Within transition-state theory on optB88-vdW//r2SCAN+rVV10, tricarbonyl(trimethylenemethane)ruthenium adsorbed on a full inhibitor layer of aniline (bound by aniline → C6H6N* + H*; 1.7 per nm²) on bare amorphous HfO2 (1.19 nm² cell, gas at 10 Pa) (remark: not checked against measurements; one patch of a glass that a learned potential made; with estimated vibrations) is found to have a common logarithm of the fraction of sites occupied by the intact molecule at equilibrium at 250 °C, disregarding reactions of -5.6.
Within transition-state theory on rev-vdW-DF2//r2SCAN+rVV10, the reaction Ru(EtCp)* + H2 → RuH(EtCp)* + H* (with that H on an atom that held the fragment) on amorphous TiO2 with 4.1 OH per nm², carrying the product of O-H* + Ru(EtCp)(NC4H4) → O-Ru(EtCp)* + pyrrole (1.46 nm² cell, gas at 10 Pa) (remark: not checked against measurements; one patch of a glass that a learned potential made; with estimated vibrations) is found to have a log10[k(250 °C)/s⁻¹] for the adsorbed precursor state reacting of 2.9.
The reaction [C8H17S]* + RuO4 → [C8H17S]ORuO3* at a full inhibitor layer of 1-octanethiol (bound by OctSH → C8H17S* + ½ H2; 5.7 per nm²) on bare Ru(0001) surface (1.57 nm² periodic slab, gas held at 10 Pa) was studied in transition-state theory on optB88-vdW//r2SCAN+rVV10 (remark: not checked against measurements; from a constrained structure, not a true saddle; the adsorbed precursor is ionized, so this holds only at about one per cell; the top may be a constrained point on the way into the layer; with estimated vibrations), where its log10[k(250 °C)/s⁻¹] for the adsorbed precursor state reacting equals -0.1.
(tert-butyl)phosphine adsorbed on H-terminated Ge(100)-(2×1), one H per surface dimer atom (1.28 nm² periodic slab, gas held at 10 Pa) was studied in transition-state theory on optB88-vdW//r2SCAN+rVV10 (remark: not checked against measurements), where its common logarithm of the fraction of sites occupied by the intact molecule at equilibrium at 250 °C, disregarding reactions equals -8.6.